CSn2Y4 [I4/mmm, tetragonal] by SevenNet-l3i5 (machine-learned potential) => atomic volume 26 Å^3/atom
S4Se2Sn2Zr [C2/m, monoclinic], 2D sheet, 1-layer slab by rVV10 => enthalpy of formation -0.7 eV atom⁻¹
NbS2F2 [P-1], sheet, 1 layer by rVV10 => valence band maximum below the vacuum level 5.6 eV
Al2Fe5Si [Fmmm, orthorhombic], Al-site Ge (Ge_Al), site fraction 1/8 by PBEsol+DMFT => max. long-lived d moment (PM state) 2.111 Bohr magnetons, max. instantaneous d moment 2.458 Bohr magnetons
Mn2O6Ti [P-31m, trigonal] by MS2 (remark: not the ground state; doubtful: it includes the strain energy of another functional's geometry) => enthalpy of formation -2.4 eV atom⁻¹
CaMnOS (100) surface [Cmc2_1, orthorhombic], 7.5 Å thick layer by HISS (remark: not the ground state; doubtful: the cells may differ in a second way, such as a distortion that only some of them made, so their differences needn't come from the stated change) => calculated band-gap energy 3.3 eV
AgTi12Zn3 [P4/mmm, tetragonal], neutral Zn-site vacancy (V_Zn) (site 2 of 2), 32-atom simulation cell, with respect to the elemental phases by HSE06 (remark: doubtful: it includes the strain energy of another functional's geometry) => E_f 3.5 eV
Cs2OsCl6 [Fm-3m], (110) surface, 10.8 Å film by HSE06 => magnetic moment 0.2 μB per atom
MoS3SeTa [Cm, monoclinic], 2D sheet, 3 layers thick by HISS (remark: doubtful) => electron work function 6.2 eV
CuRh3Y2 [R-3m, rhombohedral], Cu-site Ni (Ni_Cu), site fraction 1/4 by r²SCAN => a-axis length 5.393 angstrom, c 12.24 angstrom, average of the 6 shortest interatomic distances from the doping site 2.547 angstrom, change in cell volume per atom -0.415 %
Cs2Al2As2O9 [P-1], Sb substituting for As, 1 in 4 by HSE06 => calculated widest DOS gap near the Fermi level EF 5.271 eV, calculated electronic gap between occupied and empty levels 5.271 eV
Zr2ZnSi [Amm2], (010) surface, 5.7 Å film by PBEsol => surface energy σ 2.3 J m⁻²
Rb3CrH6 [Fm-3m], neutral Rb vacancy (12-fold site), 40-atom cell by optB86b-vdW+SOC => calculated widest DOS gap near the Fermi level EF 1.980 eV, calculated electronic gap between occupied and empty levels 0.000 eV
Co2Ni3Pt2 (100) surface [C2/m, monoclinic], 4.0 Å thick layer by HSE06 => calculated band-gap energy 0.0 eV
ordered InAs0.875Sb0.125 [R3, rhombohedral], neutral In-site vacancy (V_In) (site 4 of 4), 32-atom simulation cell, with respect to the elemental phases by PBEsol => E_f 1.7 eV
Sr2Au3Ag [Cm], neutral Au vacancy (site 3 of 3), 24-atom cell by HSE06 => mean density of states in a window of roughly ±0.4 eV centred on EF 0.285 states/eV per atom
MoReS2Te2 (110) surface [Imm2, orthorhombic], 10.0 Å thick layer by LDA => calculated band-gap energy 0.2 eV
AlCu2FeS4 [I-4, tetragonal] by PBEsol (remark: doubtful) => CuAlS2–CuFeS2 mixing energy (I-42d endmembers as reference) 13.79 meV/atom
ordered In0.5Al0.5S [C2/m, monoclinic], S-site N (N_S) (2-fold site), site fraction 1/16 by HSE06 => mean density of states in a window of roughly ±0.4 eV centred on EF 0.077 states/eV per atom
Ag3InSe4Ti [P-43m, cubic] by PBEsol => hole effective mass mh* harmonically averaged over directions 0.565 m_0, shear modulus (VRH average) 5.08 GPa, Young's modulus (Voigt–Reuss–Hill average) 14.60 GPa, elastic stiffness c11 57.76 GPa, elastic stiffness c12 30.16 GPa, elastic stiffness c44 2.20 GPa
TiMo2Ga2 [P4/mbm], (100) surface, 6.7 Å film by r2SCAN+SOC => mean density of states in a window of roughly ±0.2 eV centred on EF 0.811 states/eV per atom
hafnium molybdate (HfMo2O8), 2D sheet by HSE06 => valence band maximum below the vacuum level 10.0 eV
BiKO2 [C2/c, monoclinic] by r²SCAN => calculated direct band gap 2.149 eV
Mg2Pd3Sn2 [R3m, rhombohedral] by PET-OMat-S (machine-learned potential) (remark: without LO-TO splitting) => highest-frequency Γ mode without LO–TO splitting 250 cm^-1